Crystal & Symmetry & System & Functional & Result \\
\hline
ordered Sn$_{0.25}$Ge$_{0.75}$O$_{2}$ & Cmmm & - & r2SCAN meta-GGA & volume 10.0 Å³ per atom \\
ordered Cd$_{0.5}$Zn$_{0.5}$Sb & P2$_{1}$2$_{1}$2$_{1}$ & temperature: 600, bands: hse06, carriers: electrons, doping: 19 & perturbation theory (r2SCAN) & electronic permittivity, as AMSET was given it 22.1 \\